Simulation summary

Within r²SCAN+rVV10, interstitial Na in GeAsSe (Pnna) is found to have a distance from the Na atom to its nearest neighbour, Se (charge +1) of 2.73 Å.
Na_Mo in 2H-MoSe2 (P6_3/mmc) was studied in DD-RSH-CAM (remark: this charge state isn't settled), where its distance from the Na atom to its nearest neighbour, Se (charge -3) equals 2.66 Å and its displacement of the Na atom from the lattice site (charge -3) equals 0.05 Å.